DFT results

r²SCAN predicts that a dangling bond on twofold Si-coordinated N with F added near the Si2N2O/Si(001) interface (at a depth of 3.2 Å in amorphous Si2N2O from interface 2) (remark: one site in one model; shallow levels aren't counted; a lower structure may be missing) has a stable charge across the gap of Si of 0.00 e.
ωB97M-V/C-PCM//B3LYP-D4 gives aqueous-phase HF2⁻ attack cleaving the Zr–N linkage of the ZrF3-NHZr(OH)3 cluster representing an oxidized zirconium nitride surface (3 added explicit waters, c(etchant) = 1 mol/L, via initial addition of the new group to the metal) (remark: this method missed its lab check; the metal has fewer neighbors than in many solids, so may react far more easily than its film; the metal may hold too few waters; ωB97M-V's barriers on metals are below measured ones; forms with a further bridge, which can be much lower, were left out) a Gibbs energy barrier at 25 °C (largest rise from the reactants or any minimum reached first) of 58.3 kJ/mol and a log10 of the Eyring rate per bond in s⁻¹ (25 °C, 1 mol/L of etchant) of 2.6.
rev-vdW-DF2//r²SCAN+rVV10 gives β-phase Si3N4(10-10) with 4.5 nm⁻² NH2 and 4.5 nm⁻² NH, with 0.8 nm⁻² NH2 exchanged for Cl (1.32 nm^2 surface supercell) a shift of the vacuum level from the unmodified surface (against the potential deep in the slab) of 0.31 eV.
harmonic transition-state theory on optB88-vdW//rev-vdW-DF2 predicts that the reaction Rh(cyclo[CCH2CH2CHCHCH2CH2CH])(acac)* → Rh(acac)* + cyclo[CCH2CH2CHCHCH2CH2CH]* on Rh(211) (acac: acetylacetonate) (remark: the same calculation in rev-vdW-DF2 missed its lab check on barriers; an adsorbate's ring lies on the surface, and has nearly left its metal) has a log10 of the forward rate constant in s⁻¹ (200 °C) of 11.9, a log10 of the forward rate constant in s⁻¹ (300 °C) of 12.1 and a log10 of the forward rate constant in s⁻¹ (400 °C) of 12.1.
RPBE//r²SCAN+rVV10 predicts that the etch step *PH + HF(g) → F (on 1 Ga) + *PH-H (HF splitting its H-F bond; once the site has reacted with 1 HF) on bare GaP(110) (1.25 nm² cell) (remark: not checked against measurements) has an adsorption energy before reaction (negative if bound) of -0.51 eV and a reaction energy (from the separated reactants to the product) of 0.39 eV.
r²SCAN+rVV10 with HSE06 band edges predicts that a Pt_i center in gallium antimonide (under the most favourable growth conditions for the dopant, Δμ_Pt = -1.32 eV relative to the elemental phase) (remark: an unsure finite-size correction; a lower state may be missing; not checked against measurements) has a formation energy with Fermi level at valence band top (charge 0) of 2.43 eV and a formation energy with Fermi level in mid gap of 2.43 eV.
PBEsol ΔSCF on r²SCAN+rVV10 geometries gives a surface Ir atom (bonded to O and 9 Ir, and to N of the adsorbate; 1.1 Å below the adsorbate-free surface's top heavy atom; one of 2 alike) beside intact adsorbed NH on Ir(111), with a quarter layer of O in fcc hollows (2×2) (coverage 0.98 per nm²) a core-level Ir 4f7/2 binding energy (from the Fermi level, calibrated to one measured line) of 61.03 eV and a core-level Ir 4f7/2 binding-energy shift (relative to the substrate's own line) of 0.22 eV.
r²SCAN+rVV10 gives the band of the antisymmetric deformation of CH3 bonded to three Mo (mixed with the umbrella of CH3 bonded to three Mo; the lower in wavenumber of 2 such; one mode per cell) at the reacting site after the step AlMe2(OiPr) → AlMe(OiPr)* + Me* on clean (110) surface of molybdenum (supercell cross-section 1.1 nm²) (remark: not checked against measurements; the product may have lower forms) an infrared intensity (per cell, field normal to the surface) of 2.2 km/mol.
RPBE on r²SCAN geometries gives Sb_Ni in a-Ni50Zr50 (mean value over the sites sampled) (remark: the same calculation in r2SCAN missed its lab check; a learned potential made the glass; only 1 site gave a value; sites were chosen for an easy hop of the host's atom) an activation energy of the vacancy hop relative to Ni's own (barrier difference less binding) of 0.03 eV.
transition-state theory with Eckart tunneling on ωB97M-V//ωB97X-D3(BJ) predicts that the metathesis reaction SiH2ClCH2CH3 + Zn(C2H5)2 → SiH2(CH2CH3)2 + Zn(C2H5)Cl in the gas phase (remark: not checked against measurements) has a log10 of the rate constant in cm³ molecule⁻¹ s⁻¹ (100 °C, high-pressure limit) of -29.3, a log10 of the rate constant in cm³ molecule⁻¹ s⁻¹ (200 °C, high-pressure limit) of -26.5, a log10 of the rate constant in cm³ molecule⁻¹ s⁻¹ (300 °C, high-pressure limit) of -24.6 and a log10 of the rate constant in cm³ molecule⁻¹ s⁻¹ (400 °C, high-pressure limit) of -23.3.
DD-PBE0 on HSE06 geometries gives a Pt_Ga center in gallium arsenide (charge +1, spin 1, about Cs symmetry, nucleus: As with 4 Ga at 2.45 to 2.46 Å, 6.16 Å from the atom with the most spin, mean of 2 alike) (remark: the ground state is unsure; sensitive to the k-mesh; rough, as it's sensitive to the k-mesh) a quadrupole coupling eQVzz/h of ⁷⁵As of 9.47 MHz.
optB88-vdW//rev-vdW-DF2 predicts that SiH3* on Si-terminated PtSi(011) (b < a < c) at a preadsorbed F coverage of 10.1 nm⁻² (cell cross-section 1.58 nm^2) (remark: the same calculation in rev-vdW-DF2 missed its lab check on clean surfaces; the surface itself rearranges; the layer rearranges into a lower form than its reference; an adsorbed state may be short-lived; may include a further rebuilding of the surface) has a formation energy (against SiH4(g) and H2(g)) of -0.45 eV and a change in adsorption energy from the clean surface (positive if weaker) of 0.45 eV.
HSE06 on r²SCAN geometries gives an O atom (bonded to 3 In and 1 Zn; 3.90 Å from the defect) at an O vacancy holding one H (charge +1; as H on metal; the missing O was bonded to 4 Zn; nearest metals Zn at 1.9 Å, Zn at 1.9 Å, Zn at 1.9 Å, Zn at 2.2 Å and Ga at 3.4 Å) in amorphous In-Ga-Zn-O (In:Ga:Zn = 5:1:6) (remark: such values missed their lab check; a learned potential made the glass) a quadrupole coupling C_Q of ¹⁷O of 2.00 MHz.
rev-vdW-DF2 gives a bilayer of MoSiGeN4 (N-Si-N-Mo-N-Ge-N from the bottom) on MoSi2N4 in AbBcBbA BcCaCcB stacking (sites lettered from the bottom, anions in capitals, strained to a common lattice) (remark: not checked against measurements) a valence band maximum relative to the vacuum above of -5.910 eV and a conduction band minimum relative to the vacuum above of -4.515 eV.
PBEsol on r²SCAN geometries gives the recoil ejection of O from the surface of initially bare Cu(111), then modified (added O: 4.6 per nm²) (kick along the outward normal to the O atom, which has 3 O-Cu bonds to the surface and is outermost, 0.66 nm² cell at 0 K) (remark: the same calculation in r2SCAN missed its lab check on differences between elements' cohesive energies) a frozen-atom removal energy (to take neutral O far away with every atom frozen) of 5.33 eV.
r²SCAN gives a Zn atom (bonded to 4 O; 2.99 Å from the defect) at an O vacancy holding one H (charge -1; as H on metal; the missing O was bonded to 2 In, 1 Ga and 1 Zn; nearest metals In at 1.8 Å, In at 2.2 Å, Ga at 2.4 Å, Zn at 2.8 Å and Zn at 3.4 Å) in amorphous In-Ga-Zn-O (In:Ga:Zn = 2:1:3) (remark: such values missed their lab check; a learned potential made the glass; it may ionize in a larger cell; metals trap two of the electrons, and in HSE06 such forms are almost never as stable as charge +1; includes a lasting rearrangement of the glass) a quadrupole coupling C_Q of ⁶⁷Zn of 23.9 MHz and a field-gradient asymmetry η of 0.63.
r²SCAN+rVV10 gives the etch step (*O)SiF3 + *Si-F → *O-*Si + SiF4(g) (SiF4 leaving, with a neighbour's F; once the site has reacted with 1 HF) on F/SiO2(0001) (α-quartz, F coverage 9.7 nm⁻²) (supercell cross-section 1.44 nm²) (remark: so low a frequency is only rough) a lower bound on the transition state's imaginary frequency of 92 cm-1.
ωB97M-V/SMD//B3LYP-D4 predicts that the intermediate in the aqueous cleavage of the Si-C bond of SiF3-CH2OH (a cluster model of a low-k film, as made or after a plasma) by OH⁻ (3 further explicit waters, etchant at 1 mol/L, associative path; at this point: adduct) has a Si-C Wiberg bond order (bond to the leaving group) of 0.74, an intrinsic atomic orbital charge on the central Si of 1.89 e, an intrinsic atomic orbital charge on the leaving C of -0.49 e and a Si-O Wiberg bond order (new bond) of 0.70.
r²SCAN gives a Tc_Cd center in cadmium telluride (net magnetization 4 μB (q = +1), 5 μB (q = 0)) (remark: the spin is unsure; from an extrapolated curve; such barriers missed their lab check, and real ones can be far lower) a Marcus capture barrier (electron capture at charge +1) of 0.59 eV, a classical capture barrier from the configuration-coordinate curves (hole capture at charge 0) of 0.00 eV and a Marcus capture barrier (hole capture at charge 0) of 0.00 eV.
r²SCAN predicts that an In atom (bonded to 5 O; 3.91 Å from the defect) at an O vacancy holding one H (charge -1; as H on metal; the missing O was bonded to 1 In and 2 Ga; nearest metals Ga at 1.8 Å, In at 2.4 Å, Ga at 2.8 Å, In at 3.4 Å and Ga at 3.5 Å) in amorphous In-Ga-Zn oxide (In:Ga:Zn = 3:2:1) (remark: not checked against measurements; a learned potential made the glass; it may ionize in a larger cell; metals trap two of the electrons, and in HSE06 such forms are almost never as stable as charge +1; without the cell's charged background, about 0.2 eV higher per unit of positive charge; with the core hole its sign may differ) has an initial-state In 1s binding-energy shift (relative to its element's mean in the defect-free film) of 0.30 eV and an initial-state In 1s binding-energy shift (relative to the same atom without the defect) of -0.29 eV.
r²SCAN+rVV10//rev-vdW-DF2 gives SiH2I2 adsorbed on Si-terminated C54-TiSi2(111) precovered with 10.3 Cl per nm² (1.36 nm² cell) (remark: the same calculation in rev-vdW-DF2 missed its lab check on clean surfaces; the surface itself rearranges; the layer rearranges into a lower form than its reference; a pose with a barely broken bond is lower; an adsorbed state may be short-lived; it may split as it lands; the layer has a lower arrangement that the search missed; may include a further rebuilding of the surface; it binds differently on the clean surface) a change in adsorption energy from the clean surface (positive if weaker) of -0.02 eV.
HSE06 on r²SCAN geometries predicts that an O atom (neighbours Ga at 1.87 Å (which has 4 O), Ga at 1.88 Å (4 O), Ga at 1.89 Å (3 O); 3.6 Å from the defect) at an O vacancy holding one H (charge 0; as H on metal; the missing O was bonded to 3 Ga; nearest metals Ga at 1.9 Å, Ga at 2.1 Å, Ga at 2.3 Å, Ga at 3.1 Å and Ga at 3.1 Å) in amorphous Ga2O3 (remark: a learned potential made the glass; this form is never the stable one in HSE06) has a net s spin on the atom (in its PAW sphere) of 0.011 electrons and a net p spin on the atom (in its PAW sphere) of 0.041 electrons.
HSE06 on r²SCAN geometries predicts that an In atom (bonded to 6 O; 2.82 Å from the defect) at interstitial H (charge -1; as a hydroxyl; nearest metals Zn at 2.2 Å, In at 2.3 Å, In at 2.6 Å, In at 2.8 Å and In at 3.4 Å) in amorphous indium zinc oxide with an atomic In:Zn ratio of 5:1 (remark: such values missed their lab check, which had only other elements; a learned potential made the glass; it may ionize in a larger cell; metals trap two of the electrons, and in HSE06 such forms are almost never as stable as charge +1) has a quadrupole coupling C_Q of ¹¹⁵In of -228 MHz.
HSE gives V_O–S complex near the a-SiO2/a-InGaZnO4 interface (at a depth of 0.8 Å in amorphous InGaZnO4 from interface 1) (remark: one site in one model; a lower structure may be missing; the passivant doesn't stay bonded at the defect; includes a wider rearrangement of the stack; an unsure charge correction; its depth differs with its charge; not checked against measurements) a passivation reaction energy (negative if exothermic) exchanging atoms with orthorhombic S8 (Fermi level at mid-gap of amorphous InGaZnO4) of -3.66 eV and a passivation reaction energy (negative if exothermic) from H2S, releasing H2 (Fermi level at mid-gap of amorphous InGaZnO4) of -3.23 eV.